According to MACE-MPA-0 (machine-learned potential), a chlorine atom occupying a selenium lattice site (ClSe) (site 2 of 2) in ordered BaS0.2Se0.8 in #71 (site fraction 1/20) has a substitution energy of -0.4 eV.

At the MS0 level, a fluorine atom occupying an oxygen lattice site (FO) (4-fold site) in Ba2Sc2O5 in #8 (site fraction 1/20) (remark: doubtful: it includes the strain energy of another functional's geometry) shows a substitution energy of 0.7 eV.